PBEsol ΔSCF on r²SCAN+rVV10 geometries run on hydroxylated m-HfO₂(1̄11) with 2.3 terminal OH, 2.3 bridging OH and 2.3 H₂O per nm², surface O atom (bonded to H and Hf, and to Sn of the adsorbate; 0.1 Å below the adsorbate-free surface's top heavy atom; one of 2 alike) beside the adsorbed product of the step O-H* + Sn(NMe2)4 → O-Sn(NMe2)3* + HNMe2, adsorbate coverage of 0.76 per nm² (remark: its lab check passed, but had no case like this; the product may have lower forms) finished: O 1s BE (vs. E_vac of the adsorbate-free surface, one-point calibration to experiment) = 536.35 eV, ΔEB(O 1s) relative to the substrate line = 1.46 eV
HSE06 ΔSCF on r²SCAN+rVV10 geometries run on low-cristobalite SiO₂ (101) facet terminated by single silanols at 4.9/nm², O atom (in C4H9O2Sb; bonded to C and Sb; accepting an H bond from O; one of 2 alike) of the adsorbed product of the step O-Sb(OEt)2* + H → O-Sb(OEt)(OCHMe)* + H2 (earlier: Sb(OEt)3 binds at O-H and loses OEt as EtOH), adsorbate coverage of 0.61 per nm² (remark: its lab check passed, but had no case like this; the product may have lower forms; less sure, as electrons probably drifted into a level that the hole pulls down) finished: O 1s BE (vs. E_vac of the adsorbate-free surface, one-point calibration to experiment) = 537.15 eV, ΔEB(O 1s) relative to the substrate line = -0.80 eV
r²SCAN ΔSCF on r²SCAN+rVV10 geometries run on (0001)-oriented wurtzite-phase ZnO, surface-hydroxylated to 5.6 bridging OH groups/nm², surface O atom (bonded to H and Zn, and to Sn of the adsorbate; donating an H bond to O; 0.6 Å above the adsorbate-free surface's top heavy atom) beside the adsorbed product of the step O-SnCl3* + H2O → O-SnCl2(OH)* + HCl (earlier: SnCl4 binds at O-H and loses Cl as HCl), adsorbate coverage of 0.92 per nm² (remark: its lab check passed, but had no case like this; the slab has an unscreened polarization field; the slab's own field lowers the top's lines by roughly 0.2 eV against the substrate's; the product may have lower forms) finished: O 1s BE (vs. E_vac of the adsorbate-free surface, one-point calibration to experiment) = 534.43 eV, ΔEB(O 1s) relative to the substrate line = 1.15 eV, initial-state contribution to the O 1s core-level shift relative to the substrate peak = 0.41 eV